DFT results

formula; space group; system; theory; result
rubidium calcium trichloride; P4/mbm; (100) surface plane, 3.7 Å slab; HSE06; theoretical Eg 5.56 eV
YPd₄P₂; P4₂/mnm; neutral palladium vacancy, 28-site supercell; MS0; density of states within about 0.4 eV of the Fermi energy 0.557 states/eV per atom
Ti₂Si; I4/mcm; -; HSE06; density of states within about 0.4 eV of the Fermi energy 0.358 states/eV per atom
perovskite neodymium scandium oxide; -; -; mTASK; magnetization M 0.60 μ_B/atom